LiCa2NTe (#123), neutral Li vacancy (V_Li), supercell of 30 atoms
functional: r2SCAN
remark: doubtful
total spin magnetic moment of the cell: 0.111 μ_B
largest single-site spin moment (m_max): 0.037 μ_B